With r2SCAN+rVV10, we obtain for layered hexagonal (held flat) Al0.67Sc0.33N with Zn on 4.17% of the cation sites and Ti on 4.17% of the cation sites (stress-free, one quasi-random Al28Sc16Ti2Zn2N48 cell) a mean net Bader charge of Al of 2.51 e, a mean net Bader charge of Sc of 1.88 e, a mean net Bader charge of Ti of 2.07 e, a mean net Bader charge of Zn of 1.09 e and a mean net Bader charge of N of -2.22 e.
With rev-vdW-DF2//r2SCAN+rVV10, we obtain for the reaction Mo(NMe2)4 → Mo(NMe2)3* + NMe2* (Mo(NMe2)4 = tetrakis(dimethylamido)molybdenum) at a full inhibitor layer of aniline (bound by aniline → C6H6N* + ½ H2; 2.6 per nm²), less one molecule per cell, on bare Mo(110) (1.54 nm² cell) (remark: not checked against measurements) a ΔE_rxn (separated reactants → adsorbed products) of -0.38 eV.